C10H14N8O5 in Pmmn | r²SCAN+rVV10 | hole mass (along b) 2.0 m_e | hole mass (along c) 3.7 m_e | hole mass (along a) 4.4 m_e
KCdPO4 in Cmcm | r2SCAN | hole mass (along c) 1.6 m_e | hole mass (along b) 1.9 m_e | hole mass (along a) 4.1 m_e
C11H8AuCl2N in Cc | r²SCAN+rVV10 | hole mass (at 7° from a) 5.7 m_e | hole mass (at 7° from the normal to the ab plane) 9.8 m_e | hole mass (along b) 14 m_e
Li2SrPbSb2 in P-3m1 | r²SCAN+rVV10 | hole mass (in the ab plane) 0.27 m_e | hole mass (along c) 0.35 m_e
NaCrF4 in P21/c | r²SCAN+U | hole mass (along a) 8.2 m_e
ZnFeGaO4 in Imma | r²SCAN+U | hole mass (along b) 0.76 m_e
teschemacherite (NH4HCO3) | r²SCAN+rVV10 | hole mass (along c) 1.7 m_e | hole mass (along b) 30 m_e
Fr2NiCl5 in P4/mmm | r²SCAN+U+rVV10 | hole mass (in the ab plane) 3.1 m_e | hole mass (along c) 3.3 m_e
BaMg2H6 in P4/mmm | r2SCAN | hole mass (in the ab plane) 0.51 m_e | hole mass (along c) 5.4 m_e
C11H20N2O in P21 | r²SCAN+rVV10 | hole mass (along b) 16 m_e | hole mass (at 27° from the normal to the bc plane) 29 m_e | hole mass (at 4° from [10−1]) 42 m_e
Nb4H3S8 in P-6m2 | r²SCAN+rVV10 | hole mass (in the ab plane) 3.3 m_e
Cs2Rb3H5 in C2/m | r²SCAN+rVV10 | hole mass (at 17° from c) 0.89 m_e | hole mass (at 17° from the normal to the bc plane) 1.4 m_e | hole mass (along b) 2.9 m_e